First-principles data

Calculations on a SnSSe (Se-Sn-S from the bottom) on SnS2 bilayer in AbC AbC stacking (sites lettered from the bottom, anions in capitals, strained to a common lattice) with optB86b-vdW (remark: not checked against measurements) yield a Δφ (electrostatic potential in vacuum, above minus below) of -210.2 mV, an interlayer shear mode frequency in the rigid-layer approximation of 19.8 cm^-1 and a layer-breathing mode (LBM) frequency for rigid layers of 30.5 cm^-1. Calculations on an O vacancy near the interface of monoclinic ZrO2 with its (001) face on amorphous SiO2 (4.6 Å into the amorphous SiO2 from interface 2, at a site bonded to 2 Si) with hybrid DFT (HSE06) (remark: one site in one model; this method missed its lab check) yield an A_iso(29Si) of the atom with the highest spin population, q = +1 of -1108.4 MHz. Calculations on the HfN(110)/wz-AlN(0001)/HfN(110) stack in short circuit (8 cation planes thick, rock-salt HfN strained to fit the film, abrupt single-domain model) with PBEsol on r²SCAN+rVV10 geometries (remark: not checked against measurements) yield a through-thickness electric field in the film (positive along P, negative against it) of -5.7 MV/cm. With r²SCAN+rVV10//rev-vdW-DF2, we obtain for WF6 adsorbed on the W-precovered (18.5 nm⁻²), Si-terminated (112) surface of tetragonal WSi2 (1.24 nm² cell) (remark: the same calculation in rev-vdW-DF2 missed its lab check on clean surfaces; an adsorbed state may be short-lived; it may split as it lands; the layer is metastable; it binds differently on the clean surface) a change in adsorption energy relative to the clean surface (positive = weaker binding) of -4.23 eV. With r²SCAN+rVV10//rev-vdW-DF2, we obtain for the reaction Ta(N(CH3)2)5(NH2)* + H* → Ta(N(CH3)2)4(NH2)* + HN(CH3)2* on N-terminated ε-TaN(10-11) (remark: this method puts whole depositions too far uphill) a reaction energy at infinite separation of the adsorbed species of -1.64 eV. With r²SCAN+rVV10, we obtain for the reaction C(CH3)3* → H* + CH2C(CH3)2(g) (β-hydride elimination; the group's β H atom goes to a surface As atom that is two bonds from its site) at the two atoms of one dimer (As-C(CH3)3 and bare As) on otherwise clean GaAs(001)-c(4×4)β (the dimer is the middle one of its block, 1.28 nm² cell) (remark: not checked against measurements; a higher saddle may lie on the way; the saddle covers only part of the step) an energy barrier of 1.36 eV. Calculations on the N-Y pair (N_O–Y_Zr) in monoclinic ZrO2 (space group P21/c) (charge -1, spin 1/2, on the O site with 4 Zr at a mean 2.21 Å, about C1 symmetry, nucleus: O with 3 Zr at 2.05 to 2.17 Å, 2.85 Å from the atom with the most spin) with PBEsol on HSE06 geometries (remark: this charge is never the stable one) yield a ¹⁷O hyperfine coupling (A_xx + A_yy + A_zz)/3 of -4.97 MHz, a ¹⁷O anisotropic hfi parameter (A∥ − a)/2 of -6.21 MHz, a ¹⁷O quadrupolar coupling constant C_Q of -0.55 MHz and a Voronoi spin population of the atom of 0.040 electrons. With r²SCAN+rVV10, we obtain for polar Pca2₁ Hf0.5Zr0.5O2 with anion-site C at 3.12% and charge-compensating O vacancies at 3.12% of the O sites (stress-free, one quasi-random Hf16Zr16C2O60 cell, uniform polarization reversal with the polar and spacer layers swapping roles) a transition-state volume per cation of 33.81 Å^3 and a calculated energy band gap (at the transition state) of 2.6 eV. Calculations on wurtzite AlN(0001) sandwiched between short-circuited Ru(0001) electrodes (8 cation planes thick, hcp Ru strained to fit the film, abrupt single-domain model, with 1/3 N added for each outermost cation at its top interface, polarized toward the top interface, planes counted from the interface that the polarization points away from) with r²SCAN+rVV10 (remark: not checked against measurements) yield an average cation Bader charge in cation layer 7 of 2.40 e and an average cation Bader charge in cation layer 8 of 2.28 e. Calculations on HF cleavage of the Si-O bond in Si(CH2CH2CF3)(OH)2-OSiH3, a cluster model of a low-k film or silane monolayer, in aqueous solution (3 further explicit waters, etchant at 1 mol/L, associative path) with PBE0-D3(BJ)/SMD//B3LYP-D4 (remark: this method missed its lab check; in ωB97M-V/SMD it lies below a neighboring minimum, so is no barrier from that side) yield a Gibbs energy ΔG of transition state 2 (transfer of hydrogen) relative to the infinitely separated reactants at 25 °C of 52.7 kJ/mol and a Gibbs free energy change from the isolated reactants to transition state 3 (silicon–oxygen bond scission) at 25 °C of 56.6 kJ/mol. With hybrid DFT (HSE06), we obtain for the Sr-Ta pair (Sr_Hf–Ta_Hf) in baddeleyite-type HfO2 (charge -2, spin 1/2, about C1 symmetry, nucleus: Hf with 7 O at 2.07 to 2.26 Å, 3.41 Å from the atom with the most spin) (remark: hardly checked against measurements for such a metal; the isotropic part lacks core polarization) a ¹⁷⁷Hf principal hyperfine coupling constant (smallest in magnitude) of 7.67 MHz, a ¹⁷⁷Hf HFC principal value A_ii (second largest in magnitude) of 7.78 MHz and a principal component of A(¹⁷⁷Hf) with the largest absolute value of 8.60 MHz. With RPBE//rev-vdW-DF2, we obtain for the reaction SiI3OCH(CH3)2* → CH3CH(CH3)O* + SiI3* on Si/Ti-terminated C54-TiSi2(131) (axes a < b < c) (remark: not checked against measurements; an adsorbate has partly split) a reaction energy at infinite separation of the adsorbed species of -1.30 eV. Calculations on the aqueous cleavage of the Si-Si bond of SiF-Si at a corner of a ten-atom cage cut from silicon and capped with H, as on a (111) face (a cluster model of silicon) by water (helped by NH3) (3 further explicit waters, etchant at 1 mol/L, associative path) with B3LYP-D4/C-PCM (remark: this method missed its lab check) yield a free-energy increase ΔG at 25 °C between the two states identified by ωB97M-V as setting the barrier of 54.6 kJ/mol. With DFT-PBEsol, we obtain for Sr and Sn co-doped wurtzite AlN (8.33% and 8.33% of cation sites, respectively) (stress-free, one quasi-random Al40Sr4Sn4N48 cell, uniform polarization reversal through the layered hexagonal structure) (remark: the same calculation in r2SCAN+rVV10 missed its lab check; real films switch at far lower fields) a forward-switching intrinsic E_c, from the steepest gradient of the energy–polarization path of 28.8 MV/cm and an intrinsic coercive field from the maximum slope of the switching path, backward of 27.7 MV/cm. Calculations on decohesion at a (10-10) layer of scandium atoms substituting for gallium in hexagonal GaN (space group P63mc) (wurtzite structure, 1.51 Sc per nm² or 1 per 4 primitive cells of the plane, neutral cell, cut between atomic planes 1.84 Å apart, with Ga and N outermost on both sides) with DFT (r2SCAN) yield a rigid-body separation energy E_sep at a crack opening of 0.25 Å of 0.476 J/m^2, a rigid-body separation energy E_sep at a crack opening of 0.45 Å of 1.156 J/m^2, a rigid-body separation energy E_sep at a crack opening of 0.65 Å of 1.857 J/m^2, a rigid-body separation energy E_sep at a crack opening of 0.9 Å of 2.625 J/m^2, a rigid-body separation energy E_sep at a crack opening of 1.4 Å of 3.656 J/m^2 and a rigid-body separation energy E_sep at a crack opening of 2.2 Å of 4.342 J/m^2. With PBEsol ΔSCF on r²SCAN+rVV10 geometries, we obtain for a C atom (bonded to H, 2 C and Hf; one of 10 alike) of intact adsorbed HfCp2Cl2 on bare Co(0001) (coverage 1.19 per nm²) (remark: its lab check passed, but had no case like this; the hole is probably overscreened in this small cell; a charge-transfer final state, so the main line may lie higher) a C 1s core-level binding energy (CLBE, Fermi-level reference, aligned to one measured peak) of 285.08 eV. With DFT-PBEsol, we obtain for a single layer of NbOI2-structured NbOClBr with Cl and Br alternating on the bridging sites and the metal atoms paired across Cl (in a form that is antipolar, with alternate rows of cells reversed, on the polar form's lattice) (remark: not checked against measurements) an E − E_polar of 1 meV per 8-atom cell. Calculations on Ta-doped 2H-MoS2 (P63/mmc, 12.5% of Mo sites substituted, 2.3×10²¹ cm⁻³) (bulk layered crystal, periodic array of neutral dopants, at the undoped r2SCAN+rVV10 lattice, no spin-orbit coupling) with TASK on r²SCAN+rVV10 geometries (remark: not checked against measurements) yield an energy of the conduction valley at K relative to the valley between Γ and K (undoped host) of -0.072 eV. Calculations on a Ga atom (bonded to 4 O; 2.89 Å from the defect) at an O vacancy (charge 0; the missing O was bonded to 2 In and 1 Ga; nearest metals In at 1.3 Å, In at 1.8 Å, Ga at 2.9 Å, Zn at 3.3 Å and Zn at 3.5 Å) in non-crystalline In–Ga–Zn oxide with [In]:[Ga]:[Zn] = 1:3:2 with HSE06 on r²SCAN geometries (remark: such values missed their lab check; a learned potential made the glass) yield a gallium-71 quadrupolar coupling C_Q of 27.0 MHz. Calculations on cubic RhSi (space group P213) (B20 structure, in shear on (001) along [010], other stresses relaxed) with DFT (r2SCAN) yield a deformation energy (1.4% strain in shear) of 0.8 meV per atom, a deformation energy (3.5% strain in shear) of 5.0 meV per atom, a deformation energy (7% strain in shear) of 19.7 meV per atom, a deformation energy (10.5% strain in shear) of 42.9 meV per atom, a deformation energy (12.2% strain in shear) of 57.1 meV per atom and a deformation energy (14% strain in shear) of 72.5 meV per atom. With r²SCAN on HSE06 geometries, we obtain for Al on B's site next to C on B's site in h-BN (space group P63/mmc) (at the measured lattice, charge 0, spin 1/2, about C1 symmetry, nucleus: N with 1 C at 1.40 Å and 2 B at 1.43 to 1.46 Å, 1.4 Å from the atom with the most spin) (remark: in a test radical the isotropic part was over 25% off the all-electron value) an isotropic hyperfine parameter A_iso of ¹⁴N of -0.21 MHz and a ¹⁴N anisotropic hyperfine constant b (A∥ = a + 2b) of 1.51 MHz. With DFT (r2SCAN), we obtain for V_N near the interface of coherently strained Al0.5Ga0.5N on GaN(0001) (3.5 Å into the Al0.5Ga0.5N from interface 1, the Ga face, (0001), of GaN against Al0.5Ga0.5N, at a site bonded to 2 Al + 2 Ga) (remark: one site in one model; a metastable level in HSE06; the same calculation in HSE06 missed its lab check) an E(+3/+2) − E_V, with E_V of GaN of 0.14 eV and an E(+2/+1) − E_V, with E_V of GaN of 0.02 eV. With DLPNO-CCSD(T)/CBS//B3LYP-D4 plus ωB97M-V/SMD solvation, we obtain for water-induced Ga–As bond scission in aqueous Ga(OH)2(H2O)-AsH2 (a molecular model of GaAs) (3 further explicit waters, in pure water, hydrolysis) (remark: this method missed its lab check; the metal has fewer neighbors than in many solids, so may react far more easily than its film; the metal may hold too few waters; ωB97M-V's barriers on metals are below measured ones) a log10(k_Eyring/s⁻¹) per bond at 25 °C in pure water of -2.4. With LAK on r²SCAN geometries, we obtain for an O atom (bonded to 3 In; 3.69 Å from the defect) at an O vacancy (charge +2; the missing O was bonded to 2 In and 1 Ga; nearest metals In at 1.7 Å, Ga at 2.1 Å, In at 2.5 Å, Ga at 2.8 Å and Zn at 3.0 Å) in non-crystalline In–Ga–Zn oxide with [In]:[Ga]:[Zn] = 2:3:1 (remark: such values missed their lab check; a learned potential made the glass; includes a lasting rearrangement of the glass) an electric quadrupole coupling constant C_Q of the O-17 nucleus of 5.12 MHz. With optB86b-vdW, we obtain for parallel bilayer GaS sliding from the AbbA BccB to the AbbA CaaC configuration (at +2% biaxial strain, sites lettered from the bottom, anions in capitals) (remark: not checked against measurements) a shear DW energy (FK model) of 0.702 eV/nm, a tensile domain-wall energy per unit length in the FK model of 1.108 eV/nm and a domain wall width w_tensile (FK model) of 6.30 nm. Calculations on (001)-oriented polar orthorhombic Hf0.5Zr0.5O2 (space group Pca2_1) between short-circuited titanium-terminated TiN(111) electrodes (8 cation planes thick, ordered alloy, rock-salt TiN strained to fit the film, abrupt single-domain model, polarization counted from cubic fluorite, with Nb in place of the metal of the electrode's first plane at its top interface, polarized away from the top interface) with r²SCAN+rVV10 (remark: not checked against measurements; the film became distorted at an interface) yield an out-of-plane zero-field polarization of the structure at the film center, relative to cubic fluorite of 48.8 μC/cm², a D at the film center of 47.2 μC/cm², an out-of-plane lattice strain in the center of the film relative to bulk under the same in-plane strain of 0.2 % and an avg. out-of-plane polar cation–anion offset (bulk) of 0.29 Å. Calculations on the gas-phase dissociative electron attachment e⁻ + WOF4(NHMe2) → WF4(NHMe2)⁻ (as loosely held pieces) + O with B2GP-PLYP-D3(BJ)//ωB97X-D3(BJ) (remark: not checked against measurements) yield a thermochemical onset at 0 K of 6.33 eV. With ωB97X-D3(BJ), we obtain for the first-order saddle point on the gas-phase ligand-exchange pathway from SiH2ClCH3 + Al(CH3)3 to SiH2(CH3)2 + Al(CH3)2Cl (singlet path) a d(Si–Cl) of the breaking bond of 2.35 Å, a Mayer bond order (MBO) of the Si–Cl bond being broken of 0.62, a d(Al–C) of the breaking bond of 2.05 Å, a Mayer bond order (MBO) of the Al–C bond being broken of 0.69, an incipient Si–C bond distance of 2.41 Å and a forming-bond Si-C Mayer BO of 0.45. Calculations on Ir on Si's site in 3C-SiC (space group F-43m) (3C polytype, charge 0, spin 1/2, about Cs symmetry, nucleus: C with 3 Si at 1.87 to 1.91 Å and 1 Ir at 1.99 Å, 1.99 Å from the atom with the most spin, mean of 2 alike) with r²SCAN on HSE06 geometries (remark: probably depends on the cell's size) yield a Voronoi spin population of the atom of 0.045 electrons. Calculations on the reactant complex of the gas-phase protolysis Ru(CH3)Cp(CO)2 + HCOOH → Ru(HCOO)(CH3)(CO)2 + CpH (singlet) with ωB97X-D3(BJ) yield a ΔS(298 K, 1 bar) relative to separated reactants of -152.3 J/(mol K) and a net Hirshfeld charge on the first reactant moiety of 0.05 e. Calculations on an O atom (neighbours Zn at 1.97 Å (which has 4 O), Zn at 1.98 Å (4 O), Zn at 2.02 Å (3 O), Zn at 2.05 Å (4 O); 3.86 Å from the defect) at an O vacancy holding one H (charge 0; as H on metal; the missing O was bonded to 1 Ga and 3 Zn; nearest metals Zn at 1.7 Å, Zn at 2.0 Å, Zn at 2.1 Å, Ga at 2.2 Å and Zn at 3.3 Å) in amorphous Ga-Zn oxide (Ga:Zn = 1:2) with DFT (r2SCAN) (remark: not checked against measurements; a learned potential made the glass; this form is never the stable one in HSE06) yield a ¹⁷O isotropic hyperfine coupling constant of -32.9 MHz, a ¹⁷O hyperfine tensor eigenvalue closest to zero of -26.2 MHz, a ¹⁷O hyperfine tensor eigenvalue of second-largest magnitude of -26.3 MHz and a ¹⁷O HFC tensor principal value of greatest magnitude of -46.3 MHz. Calculations on a near-interface Ge vacancy, HfO2/SiO2 on (001) Si0.75Ge0.25 strained to the Si lattice (4.5 Å into the Si0.75Ge0.25 from interface 4, the lower (001) face of Si0.75Ge0.25 against SiO2, at a site bonded to 1 Ge + 3 Si) with hybrid DFT (HSE06) (remark: one site in one model; a nearby site is lower; a lower state of another sort isn't counted; not converged with the cell's size; this method missed its lab check) yield an E(-1/-2) − E_V, with E_V of Si0.75Ge0.25 of 0.59 eV, a trap level (-1/-2) below E_C of Si0.75Ge0.25 of 0.32 eV, a thermodynamic transition level ε(-1/-2) relative to the valence band maximum of amorphous HfO2 of 4.08 eV, a thermodynamic transition level (-1/-2), energy below the conduction band minimum of amorphous HfO2 of 1.48 eV, a thermodynamic transition level ε(-1/-2) relative to the valence band maximum of amorphous SiO2 of 4.64 eV and a thermodynamic transition level (-1/-2), energy below the conduction band minimum of amorphous SiO2 of 2.83 eV.